Simulation summary

amorphous SiO$_2$ with 4.1 OH per 100 Å² of surface, reaction O-H* + Ru(EtCp)(NC4H4) → O-Ru(EtCp)* + pyrrole (Ru(EtCp)(NC4H4) = (ethylcyclopentadienyl)(pyrrolyl)ruthenium), A = 1.45 nm², P = 10 Pa | transition-state theory on optB88-vdW//r2SCAN+rVV10 (remark: r2SCAN+rVV10 missed its lab check on sticking probabilities; a lower path may exist; an upper limit; one patch of a glass that a learned potential made; the slab has a lower form) | log10 of the net turnover frequency in s⁻¹ at 150 °C, neglecting competing reactions: -4.0 | log10 of the net turnover frequency in s⁻¹ at 250 °C, neglecting competing reactions: 0.3 | log10 of the net turnover frequency in s⁻¹ at 350 °C, neglecting competing reactions: 2.0 | log10 of the net turnover frequency in s⁻¹ at 450 °C, neglecting competing reactions: 2.2